First-principles data

[harmonic transition-state theory on RPBE//rev-vdW-DF2] I loss from cyclo[CH(SiI3)CHCHCHCH]* to the surface, giving cyclo[CH(SiI2)CHCHCHCH]* + I*, on Co/Si-terminated CoSi(100) (remark: a bond is so stretched that an adsorbate may be little more than its pieces; the barrier may be too low, as DFT didn't follow the whole path): log10 of the backward rate constant in s⁻¹ (300 °C, per site at unit coverages) = -3.2